Relaxed structures from a DFT study of one Sc atom on free-standing monolayer 1H-WSe2 with a vacancy of one W and three of its Se neighbours (cut from the upper face)

They can include metastable forms and reference structures, such as a clean host or a free molecule. Learned potentials proposed many of the starting structures, and made any amorphous part.

A slab (ScSe51W26, net moment 1 μB), relaxed in r2SCAN+rVV10:
78
Lattice="14.8463 8.5715 0 -14.8463 8.5715 0 0 0 17" pbc="T T F"
Se -3.296 1.904 6.717
Se -1.671 4.833 6.724
Se 9.823 7.602 6.722
Se 8.199 4.743 6.832
Se 1.656 4.77 6.792
Se -3.328 7.647 6.844
Se 6.559 7.63 6.843
Se -0.008 7.671 6.833
Se -3.302 13.324 6.791
Se 0.043 1.794 6.857
Se -4.971 4.744 6.874
Se 4.907 4.74 6.851
Se -8.28 4.781 6.932
Se -9.98 7.595 6.916
Se -6.635 7.609 6.894
Se 3.284 7.638 6.859
Se -11.613 10.363 6.9
Se -8.297 10.456 6.875
Se -4.973 10.479 6.859
Se -1.652 10.522 6.851
Se 1.643 10.528 6.875
Se 4.939 10.513 6.894
Se 8.252 10.504 6.874
Se 0.064 13.447 6.899
Se 3.278 13.417 6.916
Se -1.536 16.208 6.853
W -1.599 2.926 8.323
W 11.511 8.494 8.321
W 1.557 2.909 8.445
W -0.017 5.713 8.45
W 9.89 5.729 8.448
W -1.74 14.341 8.445
W -4.865 2.809 8.5
W 4.898 2.852 8.53
W -3.29 5.716 8.488
W 3.263 5.711 8.512
W 6.562 5.718 8.501
W -4.965 8.581 8.532
W -1.67 8.601 8.502
W 1.637 8.601 8.519
W 4.932 8.581 8.531
W 8.25 8.563 8.487
W -6.63 11.425 8.518
W -3.315 11.462 8.512
W -0.021 11.475 8.53
W -9.936 5.736 8.611
W -6.595 5.707 8.565
W -11.565 8.506 8.639
W -8.288 8.565 8.559
W 6.606 11.429 8.565
W 3.285 11.467 8.559
W 1.697 14.335 8.638
Sc 14.297 8.88 9.031
Se -2.99 1.725 10.079
Se -1.616 4.707 10.104
Se 8.243 4.788 10.144
Se -0.025 7.611 10.145
Se 9.961 7.617 10.103
Se -13.372 7.721 10.124
Se 3.157 1.944 10.174
Se -4.891 4.712 10.177
Se 1.564 4.746 10.156
Se -8.237 4.755 10.243
Se 4.917 4.767 10.181
Se -6.598 7.626 10.214
Se -3.297 7.613 10.171
Se 3.27 7.618 10.184
Se 6.605 7.62 10.171
Se -8.287 10.497 10.198
Se -4.962 10.502 10.184
Se -1.67 10.502 10.181
Se 1.612 10.5 10.198
Se 4.942 10.472 10.214
Se 8.32 10.451 10.177
Se -3.328 13.416 10.155
Se -0.105 13.437 10.174
Se -9.911 7.655 10.283
Se 3.26 13.328 10.283

A slab (ScSe51W26, net moment 1 μB), relaxed in r2SCAN+rVV10:
78
Lattice="14.8463 8.5715 0 -14.8463 8.5715 0 0 0 17" pbc="T T F"
Sc -1.46 1.026 6.134
Se -1.678 15.975 7.069
Se -1.643 4.833 7.338
Se 9.782 7.574 7.298
Se 11.456 10.491 7.342
Se 1.71 4.786 7.421
Se -3.333 13.231 7.364
Se -6.657 13.279 7.436
Se 4.942 4.75 7.496
Se -4.972 4.777 7.496
Se -9.956 7.611 7.536
Se -6.619 7.602 7.527
Se -3.308 7.624 7.491
Se 3.315 7.644 7.5
Se 6.569 7.63 7.48
Se 0.022 7.658 7.471
Se -11.497 10.427 7.467
Se -8.254 10.444 7.51
Se -4.963 10.434 7.486
Se -1.628 10.479 7.474
Se 1.672 10.503 7.499
Se 4.947 10.509 7.524
Se 8.211 10.501 7.482
Se 0.056 13.368 7.455
Se 3.286 13.398 7.517
Se -8.275 4.784 7.559
Se 0.214 1.663 7.735
W 11.55 8.334 8.836
W -1.531 2.925 8.902
W -4.961 14.269 9.016
W -1.759 14.327 8.951
W 1.736 2.933 9.087
W -3.258 5.683 9.121
W 0.013 5.699 9.075
W 6.599 5.713 9.134
W -1.644 8.579 9.139
W 8.279 8.563 9.097
W -6.599 11.411 9.149
W -3.303 11.42 9.119
W 9.92 11.403 9.106
W 0.004 11.458 9.135
W -9.943 5.739 9.214
W -6.587 5.709 9.198
W 3.296 5.729 9.156
W -11.582 8.607 9.202
W -8.262 8.558 9.19
W -4.953 8.556 9.174
W 1.663 8.594 9.159
W 4.955 8.59 9.173
W -9.896 11.42 9.168
W 6.606 11.429 9.193
W 3.295 11.464 9.18
W 1.638 14.35 9.177
Se -13.726 7.929 10.118
Se 11.84 10.249 10.518
Se -1.57 4.643 10.726
Se 10.043 7.587 10.679
Se -3.296 13.421 10.712
Se -0.14 13.487 10.721
Se 3.223 1.938 10.841
Se -4.88 4.696 10.807
Se 1.608 4.758 10.8
Se 4.958 4.771 10.818
Se -3.272 7.581 10.805
Se 0.002 7.592 10.78
Se 3.302 7.628 10.831
Se 6.649 7.623 10.798
Se 8.327 10.444 10.803
Se -8.245 10.483 10.836
Se -4.931 10.487 10.817
Se -1.643 10.497 10.8
Se 1.627 10.509 10.827
Se -6.561 13.352 10.764
Se -8.253 4.766 10.863
Se -6.594 7.613 10.861
Se -9.968 7.67 10.866
Se 4.947 10.49 10.852
Se 3.203 13.381 10.858

A slab (ScSe51W26, net moment 1 μB), relaxed in r2SCAN+rVV10:
78
Lattice="14.8463 8.5715 0 -14.8463 8.5715 0 0 0 17" pbc="T T F"
Se -3.271 1.888 6.736
Se 0.039 1.866 6.699
Se -1.661 4.835 6.706
Se 9.828 7.591 6.706
Se -1.597 16.176 6.699
Se 4.922 4.724 6.841
Se 1.678 4.775 6.758
Se -3.317 7.634 6.845
Se 6.576 7.627 6.845
Se 0.011 7.672 6.822
Se -1.63 10.518 6.841
Se -6.639 13.297 6.822
Se -3.297 13.302 6.758
Se -4.958 4.737 6.874
Se -8.268 4.773 6.948
Se -9.983 7.58 6.935
Se -6.63 7.596 6.901
Se 3.305 7.639 6.852
Se -11.611 10.329 6.9
Se -8.29 10.435 6.874
Se -4.964 10.461 6.852
Se 1.665 10.533 6.874
Se 4.952 10.515 6.901
Se 8.265 10.497 6.874
Se 3.29 13.427 6.935
Se 0.095 13.462 6.899
W -1.539 2.936 8.298
W 11.534 8.436 8.298
W 1.543 2.907 8.395
W 0.002 5.703 8.427
W -4.939 14.29 8.427
W -1.746 14.353 8.395
W -4.851 2.801 8.494
W 4.904 2.835 8.524
W -3.268 5.696 8.486
W 3.277 5.703 8.495
W 6.575 5.706 8.492
W -4.954 8.569 8.532
W -1.654 8.595 8.492
W 1.655 8.598 8.512
W 4.948 8.577 8.531
W 8.279 8.553 8.486
W -6.619 11.41 8.512
W -3.3 11.453 8.495
W -0.004 11.477 8.523
W -9.921 5.728 8.634
W -6.574 5.698 8.574
W -8.282 8.555 8.57
W 6.625 11.415 8.574
W 3.297 11.466 8.57
Sc -0.233 0.133 8.667
W -11.586 8.464 8.658
W 1.722 14.372 8.658
Se -2.933 1.693 10.017
Se 3.139 1.934 10.148
Se -1.581 4.688 10.099
Se 1.576 4.724 10.129
Se 8.262 4.778 10.131
Se -0.007 7.599 10.131
Se 9.995 7.596 10.099
Se -3.304 13.416 10.128
Se -0.106 13.457 10.148
Se -4.863 4.696 10.181
Se 4.925 4.755 10.168
Se -6.583 7.619 10.221
Se -3.276 7.601 10.165
Se 3.284 7.605 10.176
Se 6.626 7.608 10.164
Se 8.348 10.435 10.181
Se -8.281 10.492 10.197
Se -4.945 10.496 10.176
Se -1.656 10.5 10.168
Se 1.619 10.497 10.196
Se 4.956 10.463 10.221
Se -8.213 4.742 10.255
Se -9.906 7.647 10.301
Se -13.325 7.693 10.294
Se 3.271 13.326 10.301

A slab (ScSe51W26, net moment 1 μB), relaxed in r2SCAN+rVV10:
78
Lattice="14.8463 8.5715 0 -14.8463 8.5715 0 0 0 17" pbc="T T F"
Se -0.002 1.905 6.719
Se 13.195 7.62 6.718
Se -3.271 1.888 6.832
Se 3.272 1.893 6.839
Se -1.661 4.835 6.814
Se 1.665 4.828 6.82
Se -13.226 7.635 6.765
Se -9.841 7.601 6.833
Se 9.828 7.592 6.814
Se -3.349 13.287 6.82
Se 3.343 13.292 6.833
Se -0.004 13.363 6.839
Se -8.201 4.734 6.945
Se 4.927 4.735 6.949
Se 0.002 7.681 6.936
Se -1.637 10.508 6.949
Se -6.651 13.301 6.936
Se -4.927 4.733 6.952
Se -6.583 7.606 6.962
Se -3.3 7.641 6.957
Se 3.301 7.642 6.958
Se 6.579 7.609 6.957
Se -8.283 10.467 6.952
Se -4.968 10.463 6.958
Se 1.64 10.51 6.952
Se 4.967 10.469 6.963
Se 8.284 10.472 6.952
W -1.528 2.918 8.388
W 1.537 2.911 8.399
W 11.555 8.435 8.388
W -11.568 8.451 8.406
W -1.753 14.355 8.399
W 1.743 14.363 8.406
W -9.91 5.721 8.541
W 0.001 5.705 8.528
W -4.94 14.289 8.528
Sc -0.064 0.036 8.638
W -4.855 2.803 8.582
W 4.865 2.808 8.585
W -6.568 5.697 8.62
W -3.265 5.698 8.589
W 3.267 5.699 8.591
W 6.569 5.698 8.615
W 8.279 8.549 8.59
W -8.279 8.551 8.598
W -4.949 8.57 8.632
W -1.65 8.605 8.614
W 1.652 8.606 8.616
W 4.95 8.572 8.633
W -6.627 11.409 8.616
W 6.629 11.411 8.621
W -3.303 11.463 8.59
W 0.001 11.526 8.584
W 3.301 11.465 8.598
Se -2.944 1.7 10.103
Se 2.976 1.726 10.116
Se -0.007 13.702 10.116
Se -1.577 4.676 10.194
Se 1.579 4.678 10.197
Se 8.264 4.77 10.244
Se -10.011 7.605 10.204
Se 0.001 7.601 10.244
Se 10.008 7.599 10.194
Se -3.262 13.436 10.197
Se 3.254 13.438 10.205
Se -4.884 4.702 10.262
Se 4.891 4.709 10.262
Se -8.263 4.771 10.252
Se -6.618 7.609 10.281
Se -3.279 7.603 10.277
Se 3.281 7.605 10.278
Se 6.622 7.609 10.277
Se 8.332 10.45 10.262
Se -8.323 10.454 10.266
Se -4.946 10.498 10.278
Se 4.948 10.498 10.282
Se -1.633 10.552 10.262
Se 1.631 10.552 10.266

A slab (ScSe51W26, net moment 1 μB), relaxed in r2SCAN+rVV10:
78
Lattice="14.8463 8.5715 0 -14.8463 8.5715 0 0 0 17" pbc="T T F"
Se -3.277 1.898 6.717
Se -1.651 4.815 6.73
Se 9.835 7.591 6.716
Se 4.925 4.731 6.848
Se 1.674 4.761 6.792
Se -3.308 7.634 6.845
Se 6.574 7.621 6.841
Se 0.01 7.66 6.834
Se -6.629 13.304 6.83
Se -3.283 13.315 6.789
Se -1.537 16.195 6.833
Se 0.065 1.762 6.877
Se -4.951 4.735 6.874
Se -8.261 4.771 6.931
Se -9.957 7.584 6.912
Se -6.614 7.599 6.893
Se 3.301 7.629 6.859
Se -11.594 10.348 6.9
Se -8.277 10.446 6.872
Se -4.953 10.469 6.856
Se -1.632 10.513 6.852
Se 1.66 10.52 6.876
Se 4.956 10.505 6.893
Se 8.27 10.496 6.872
Se 0.081 13.439 6.9
Se 3.295 13.41 6.917
W -1.574 2.908 8.331
W 11.519 8.488 8.314
W 1.574 2.903 8.442
W 9.909 5.721 8.445
W -1.718 14.335 8.445
W -4.848 2.8 8.499
W 4.918 2.842 8.528
W -3.271 5.704 8.49
W 0.002 5.703 8.452
W 3.281 5.7 8.512
W 6.579 5.708 8.499
W -4.945 8.572 8.53
W -1.651 8.59 8.503
W 1.654 8.591 8.519
W 4.949 8.572 8.53
W 8.265 8.552 8.484
W -6.611 11.415 8.516
W -3.296 11.452 8.51
W -0.002 11.468 8.531
W -9.915 5.728 8.611
W -6.575 5.697 8.565
W -11.536 8.491 8.639
W -8.268 8.555 8.557
W 6.624 11.42 8.563
W 3.303 11.459 8.559
W 1.713 14.331 8.638
Sc 14.284 8.812 9.031
Se -1.595 4.694 10.108
Se 8.262 4.778 10.141
Se -0.006 7.602 10.147
Se 9.975 7.608 10.099
Se -13.345 7.722 10.125
Se 11.869 10.286 10.081
Se 3.175 1.937 10.169
Se -8.218 4.745 10.243
Se -4.873 4.701 10.178
Se 1.583 4.737 10.157
Se 4.936 4.756 10.179
Se -6.578 7.617 10.213
Se -3.278 7.602 10.171
Se 3.289 7.608 10.183
Se 6.621 7.611 10.169
Se 8.337 10.44 10.175
Se -8.268 10.488 10.195
Se -4.943 10.493 10.182
Se -1.652 10.493 10.18
Se 1.63 10.492 10.198
Se 4.96 10.464 10.213
Se -3.309 13.408 10.152
Se -0.083 13.431 10.176
Se -9.885 7.645 10.284
Se 3.278 13.322 10.282

A slab (ScSe51W26, net moment 1 μB), relaxed in r2SCAN+rVV10:
78
Lattice="14.8463 8.5715 0 -14.8463 8.5715 0 0 0 17" pbc="T T F"
Se -3.342 1.929 6.741
Se 0.008 1.991 6.705
Se -1.721 16.139 6.708
Se 8.215 4.742 6.847
Se -1.696 4.824 6.767
Se 1.687 4.809 6.772
Se 9.82 7.628 6.768
Se 0 7.658 6.846
Se -11.574 10.352 6.839
Se -3.322 13.277 6.774
Se 0.094 13.418 6.84
Se 4.933 4.737 6.86
Se -4.975 4.76 6.9
Se -9.942 7.573 6.928
Se -6.623 7.601 6.926
Se -3.323 7.635 6.876
Se 3.306 7.647 6.878
Se 6.573 7.632 6.876
Se -8.268 10.442 6.885
Se -4.969 10.456 6.878
Se -1.636 10.502 6.861
Se 1.669 10.511 6.885
Se 4.951 10.507 6.926
Se 8.236 10.499 6.9
Se 3.316 13.394 6.929
Se -8.267 4.773 6.964
Sc -14.256 8.23 7.498
W -1.63 2.883 8.328
W 11.533 8.542 8.329
W 1.607 2.904 8.368
W -1.711 14.298 8.371
W -4.9 2.829 8.525
W -3.287 5.712 8.526
W -0.001 5.697 8.457
W 3.28 5.712 8.515
W 6.581 5.712 8.521
W 9.912 5.724 8.458
W -1.657 8.587 8.521
W 1.645 8.59 8.535
W 8.255 8.562 8.527
W -9.937 11.398 8.52
W -6.616 11.423 8.535
W -3.308 11.446 8.516
W 0.006 11.478 8.521
W -9.925 5.73 8.636
W -6.591 5.707 8.601
W -11.579 8.495 8.598
W -8.277 8.562 8.584
W -4.956 8.571 8.563
W 4.945 8.577 8.563
W 6.608 11.426 8.601
W 3.293 11.458 8.585
W 1.7 14.352 8.599
Se -13.525 7.809 10.016
Se -3.072 1.774 10.069
Se 3.149 1.92 10.144
Se -1.596 4.668 10.112
Se 1.591 4.703 10.13
Se 10.005 7.621 10.114
Se -3.278 13.412 10.131
Se -0.088 13.455 10.146
Se -4.894 4.72 10.217
Se 4.925 4.743 10.178
Se 8.268 4.786 10.16
Se -6.597 7.628 10.249
Se -3.28 7.611 10.204
Se -0.011 7.588 10.16
Se 3.277 7.604 10.203
Se 6.614 7.606 10.204
Se -8.285 10.495 10.209
Se -4.948 10.502 10.204
Se -1.645 10.506 10.179
Se 1.615 10.498 10.209
Se 4.941 10.47 10.249
Se 8.311 10.45 10.217
Se -8.237 4.755 10.277
Se -9.942 7.654 10.295
Se 3.247 13.354 10.295
